DFT results

When Zr5Pb3S [P63/mcm] is calculated with DFT (r2SCAN), the field gradient Vzz (Pb) is 28.5 ×10²¹ V/m², the field gradient's asymmetry (Pb) is 0.77, the field gradient Vzz (S) is -3.01 ×10²¹ V/m², the field gradient's asymmetry (S) is 0.00, the quadrupole coupling size (S) is 5.06 MHz and the highest NQR line (S) is 2.53 MHz.
We ran DFT (r2SCAN) on Rb2PtH6 [Fm-3m] and found that its field gradient Vzz (Rb) is 0.00 ×10²¹ V/m², its field gradient Vzz (Pt) is 0.00 ×10²¹ V/m², its field gradient Vzz (H) is 1.29 ×10²¹ V/m², its field gradient's asymmetry (H) is 0.00, its quadrupole coupling size (H) is 0.089 MHz and its highest NQR line (H) is 0.067 MHz.
We ran r2SCAN+rVV10 on BaAgAs [P63/mmc] and found that its field gradient Vzz (Ba) is -1.78 ×10²¹ V/m², its field gradient's asymmetry (Ba) is 0.00, its quadrupole coupling size (Ba) is 10.2 MHz, its highest NQR line (Ba) is 5.08 MHz, its field gradient Vzz (Ag) is 20.5 ×10²¹ V/m² and its field gradient's asymmetry (Ag) is 0.00.
When Ca3Pd2Ge3 [Cmcm] is calculated with DFT (r2SCAN), the field gradient Vzz (Pd) is 5.74 ×10²¹ V/m², the field gradient's asymmetry (Pd) is 0.56, the quadrupole coupling size (Pd) is 91.6 MHz and the highest NQR line (Pd) is 26.1 MHz.
When MgPtZn4 [F-43m] is calculated with DFT (r2SCAN), the field gradient Vzz (Mg) is 0.00 ×10²¹ V/m², the field gradient Vzz (Pt) is 0.00 ×10²¹ V/m², the field gradient Vzz (Zn) is -2.66 ×10²¹ V/m², the field gradient's asymmetry (Zn) is 0.00, the quadrupole coupling size (Zn) is 7.86 MHz and the highest NQR line (Zn) is 2.36 MHz.
We ran DFT (r2SCAN) on SrYAgS3 [P2_1/m] and found that its field gradient Vzz (Y) is 2.12 ×10²¹ V/m² and its field gradient's asymmetry (Y) is 0.93.
We ran r2SCAN+rVV10 on Na3Ca2PaSe6 [C2/m] and found that its field gradient Vzz (Ca) is 0.54 ×10²¹ V/m², its field gradient's asymmetry (Ca) is 0.12, its quadrupole coupling size (Ca) is 0.530 MHz, its highest NQR line (Ca) is 0.113 MHz, its field gradient Vzz (Pa) is 2.99 ×10²¹ V/m² and its field gradient's asymmetry (Pa) is 0.90.
When LaGeTe3 [P2_1/c] is calculated with r2SCAN+rVV10, the field gradient Vzz (La) is -5.58 ×10²¹ V/m², the field gradient's asymmetry (La) is 0.82, the quadrupole coupling size (La) is 27.8 MHz, the highest NQR line (La) is 5.53 MHz, the field gradient Vzz (Ge) is -4.92 ×10²¹ V/m² and the field gradient's asymmetry (Ge) is 0.47.